DFT results

LuNb2Al4 [I4/mmm, tetragonal] by r2SCAN → c33 215.8 GPa, c44 84.91 GPa, polycrystalline Poisson's ratio ν (Hill average) 0.223, longitudinal acoustic velocity (polycrystalline average) 6.175 km s⁻¹, shear sound speed (polycrystalline) 3.689 km s⁻¹, Debye temperature from elastic constants 462.6 K
CaSbAsO6 [P312] by PBEsol → c33 124.0 GPa, c44 46.91 GPa, polycrystalline Poisson's ratio ν (Hill average) 0.279, longitudinal acoustic velocity (polycrystalline average) 6.272 km s⁻¹, shear sound speed (polycrystalline) 3.472 km s⁻¹, Debye temperature from elastic constants 495.9 K
K5AgO2Se [P4/mmm, tetragonal], in the K5AgO2Po lattice by PBEsol → c33 46.32 GPa, c44 7.88 GPa, polycrystalline Poisson's ratio ν (Hill average) 0.259, longitudinal acoustic velocity (polycrystalline average) 3.549 km s⁻¹, shear sound speed (polycrystalline) 2.025 km s⁻¹, Debye temperature from elastic constants 215.9 K
Y4AlS3 [I4/mmm, tetragonal] by PBEsol → c33 209.5 GPa, c44 33.28 GPa, polycrystalline Poisson's ratio ν (Hill average) 0.247, longitudinal acoustic velocity (polycrystalline average) 5.739 km s⁻¹, shear sound speed (polycrystalline) 3.327 km s⁻¹, Debye temperature from elastic constants 393.6 K
MgZrRuRh [P-42m, tetragonal] by PBEsol → c33 261.7 GPa, c44 69.72 GPa, polycrystalline Poisson's ratio ν (Hill average) 0.303, longitudinal acoustic velocity (polycrystalline average) 5.582 km s⁻¹, shear sound speed (polycrystalline) 2.970 km s⁻¹, Debye temperature from elastic constants 393.8 K
V4C2InSn [P-6m2], on the lattice of V4C2SnGe by r2SCAN → c33 354.9 GPa, c44 150.4 GPa, polycrystalline Poisson's ratio ν (Hill average) 0.282, longitudinal acoustic velocity (polycrystalline average) 6.700 km s⁻¹, shear sound speed (polycrystalline) 3.689 km s⁻¹, Debye temperature from elastic constants 526.7 K
Sr2Zr2N5 [P4/mmm, tetragonal] by SG4 → c33 150.7 GPa, c44 49.11 GPa, polycrystalline Poisson's ratio ν (Hill average) 0.349, longitudinal acoustic velocity (polycrystalline average) 5.846 km s⁻¹, shear sound speed (polycrystalline) 2.812 km s⁻¹, Debye temperature from elastic constants 373.4 K
Cs2SnCl4I2 [I4/mmm, tetragonal] by r2SCAN → c33 13.03 GPa, c44 7.51 GPa, polycrystalline Poisson's ratio ν (Hill average) 0.278, longitudinal acoustic velocity (polycrystalline average) 2.214 km s⁻¹, shear sound speed (polycrystalline) 1.228 km s⁻¹, Debye temperature from elastic constants 122.6 K
Ru2NiPtSi2 [P4/mmm] by r2SCAN → c33 379.7 GPa, c44 109.0 GPa, polycrystalline Poisson's ratio ν (Hill average) 0.316, longitudinal acoustic velocity (polycrystalline average) 5.810 km s⁻¹, shear sound speed (polycrystalline) 3.013 km s⁻¹, Debye temperature from elastic constants 430.3 K
Rh5TlAl4 [P4/mmm] by PBEsol → c33 280.2 GPa, c44 55.20 GPa, polycrystalline Poisson's ratio ν (Hill average) 0.323, longitudinal acoustic velocity (polycrystalline average) 5.419 km s⁻¹, shear sound speed (polycrystalline) 2.772 km s⁻¹, Debye temperature from elastic constants 383.5 K
TiNBr [R-3m] by LDA → c33 51.63 GPa, c44 9.32 GPa, polycrystalline Poisson's ratio ν (Hill average) 0.305
RbPtO6I [P312, trigonal], in the KPtO6I lattice by PBEsol → c33 69.63 GPa, c44 24.18 GPa, polycrystalline Poisson's ratio ν (Hill average) 0.318, longitudinal acoustic velocity (polycrystalline average) 4.423 km s⁻¹, shear sound speed (polycrystalline) 2.286 km s⁻¹, Debye temperature from elastic constants 305.1 K
ordered CdSe0.5Te0.5 [P3m1, trigonal] by PBEsol → c33 75.19 GPa, c44 11.78 GPa, polycrystalline Poisson's ratio ν (Hill average) 0.361, longitudinal acoustic velocity (polycrystalline average) 3.332 km s⁻¹, shear sound speed (polycrystalline) 1.554 km s⁻¹, Debye temperature from elastic constants 165.7 K
ordered Ge0.125Si0.875 [P-4m2, tetragonal] by GFN1-xTB (tight binding) → c33 125.2 GPa, c44 54.52 GPa, polycrystalline Poisson's ratio ν (Hill average) 0.274, HV (empirical estimate) 6.693 GPa, longitudinal acoustic velocity (polycrystalline average) 7.523 km s⁻¹, shear sound speed (polycrystalline) 4.200 km s⁻¹
Ti2WP2 [P4/mbm, tetragonal] by HSE06 → c33 316.9 GPa, c44 131.5 GPa, polycrystalline Poisson's ratio ν (Hill average) 0.251, longitudinal acoustic velocity (polycrystalline average) 6.657 km s⁻¹, shear sound speed (polycrystalline) 3.837 km s⁻¹, Debye temperature from elastic constants 528.2 K
Sc4PtNi2Ga [R-3m] by r2SCAN → c33 187.2 GPa, c44 41.95 GPa, polycrystalline Poisson's ratio ν (Hill average) 0.323, longitudinal acoustic velocity (polycrystalline average) 5.083 km s⁻¹, shear sound speed (polycrystalline) 2.602 km s⁻¹, Debye temperature from elastic constants 337.8 K
Sc2Zn2O5 [P-3m1] by rev-vdW-DF2 → c33 65.30 GPa, c44 4.76 GPa, polycrystalline Poisson's ratio ν (Hill average) 0.352
Zr4SnC2Se [P-6m2] by PBEsol → c33 273.9 GPa, c44 114.7 GPa, polycrystalline Poisson's ratio ν (Hill average) 0.229, longitudinal acoustic velocity (polycrystalline average) 6.210 km s⁻¹, shear sound speed (polycrystalline) 3.683 km s⁻¹, Debye temperature from elastic constants 474.1 K
CuGa2PSe2 [I-4m2] by PBEsol → c33 108.2 GPa, c44 46.70 GPa, median photon energy hν for optical transitions 3.838 eV, polycrystalline Poisson's ratio ν (Hill average) 0.294, longitudinal acoustic velocity (polycrystalline average) 4.888 km s⁻¹, shear sound speed (polycrystalline) 2.638 km s⁻¹
PbCdSnTe3 [P3m1] by PBEsol → c33 65.33 GPa, c44 24.14 GPa, polycrystalline Poisson's ratio ν (Hill average) 0.322, longitudinal acoustic velocity (polycrystalline average) 3.175 km s⁻¹, shear sound speed (polycrystalline) 1.628 km s⁻¹, Debye temperature from elastic constants 173.9 K
Ga4SiC4 [P6_3mc, hexagonal], in the Al4SiC4 lattice by PBEsol → c33 419.6 GPa, c44 110.0 GPa, polycrystalline Poisson's ratio ν (Hill average) 0.241, longitudinal acoustic velocity (polycrystalline average) 8.001 km s⁻¹, shear sound speed (polycrystalline) 4.676 km s⁻¹, Debye temperature from elastic constants 689.5 K
Sc3Co2Zn [P4/mmm, tetragonal] by PBEsol (remark: not the ground state; doubtful) → c33 147.3 GPa, c44 54.01 GPa, polycrystalline Poisson's ratio ν (Hill average) 0.317, longitudinal acoustic velocity (polycrystalline average) 5.507 km s⁻¹, shear sound speed (polycrystalline) 2.853 km s⁻¹, Debye temperature from elastic constants 379.9 K
AlPSnS [P3m1, trigonal] by HSE06+D3 → c33 23.65 GPa, c44 6.04 GPa, polycrystalline Poisson's ratio ν (Hill average) 0.252
Co2ZrSi2 [I4/mmm] by r2SCAN → c33 356.6 GPa, c44 129.3 GPa, polycrystalline Poisson's ratio ν (Hill average) 0.239, longitudinal acoustic velocity (polycrystalline average) 7.443 km s⁻¹, shear sound speed (polycrystalline) 4.356 km s⁻¹, Debye temperature from elastic constants 607.3 K
COSe [R3m], on the lattice of COS by rev-vdW-DF2 → c33 64.72 GPa, c44 4.05 GPa, polycrystalline Poisson's ratio ν (Hill average) 0.273
ZrTiSi [P-62m, hexagonal] by PBEsol → c33 201.1 GPa, c44 108.8 GPa, polycrystalline Poisson's ratio ν (Hill average) 0.249, longitudinal acoustic velocity (polycrystalline average) 7.001 km s⁻¹, shear sound speed (polycrystalline) 4.047 km s⁻¹, Debye temperature from elastic constants 518.5 K
Mg3Cu4Ga [I4/mmm, tetragonal] by HSE06 → c33 99.67 GPa, c44 62.75 GPa, polycrystalline Poisson's ratio ν (Hill average) 0.248, longitudinal acoustic velocity (polycrystalline average) 5.028 km s⁻¹, shear sound speed (polycrystalline) 2.909 km s⁻¹, Debye temperature from elastic constants 390.3 K
ScSCl [R3m, rhombohedral] by HSE06+D3 → c33 17.29 GPa, c44 3.40 GPa, polycrystalline Poisson's ratio ν (Hill average) 0.329
Sr2SeI2 [R-3m, rhombohedral] by HSE06+D3 → c33 15.85 GPa, c44 4.13 GPa, polycrystalline Poisson's ratio ν (Hill average) 0.264
CSi4 [I4_1/amd, tetragonal] by HSE06 → c33 234.3 GPa, c44 101.8 GPa, polycrystalline Poisson's ratio ν (Hill average) 0.221, HV (empirical estimate) 13.07 GPa, longitudinal acoustic velocity (polycrystalline average) 9.575 km s⁻¹, shear sound speed (polycrystalline) 5.733 km s⁻¹
NbTaGe [I4/mmm, tetragonal] by r2SCAN → c33 371.5 GPa, c44 44.75 GPa, polycrystalline Poisson's ratio ν (Hill average) 0.362
ZrAgGe2 [P4/nmm] by HSE06 → c33 162.6 GPa, c44 71.77 GPa, polycrystalline Poisson's ratio ν (Hill average) 0.258, longitudinal acoustic velocity (polycrystalline average) 5.080 km s⁻¹, shear sound speed (polycrystalline) 2.900 km s⁻¹, Debye temperature from elastic constants 366.2 K